First-principles data

## PaSnN [P4/nmm]
r2SCAN meta-GGA results
closest Pa–N contact distance: 2.29 Å
first-neighbor distance r(Sn–Sn): 3.08 Å

## Sc5PTe4 [R-3m, No. 166]
r2SCAN meta-GGA results
σ_abs/V for a small spherical nanoparticle in water at λ = 400–700 nm: 13 μm²/μm³
σ_abs/V for a small spherical nanoparticle in water at λ = 700–1350 nm: 19 μm²/μm³

## FeRaF6 [C2/m, No. 12]
r²SCAN+U results
volume: 14.8 Å^3/atom

## Sn6Mg6Ba [Immm, No. 71]
r2SCAN meta-GGA results
reflectance dip wavelength: 400 nm
reflectance at the dip minimum: 64 %